DFT results

wurtzite ZnO with Y on 4.17% of the cation sites and compensating vacancies on 2.08% of the cation sites, stress-free, one quasi-random Zn45Y2O48 cell; DFT (LDA) (remark: not checked against measurements); stiffened longitudinal acoustic velocity along c: 6.43 km/s
wurtzite GaN with Be on 4.17% of the cation sites and Ge on 4.17% of the cation sites, stress-free, one quasi-random Ga44Be2Ge2N48 cell; DFT-HSE06 (remark: not checked against measurements); stiffened longitudinal acoustic velocity along c: 8.22 km/s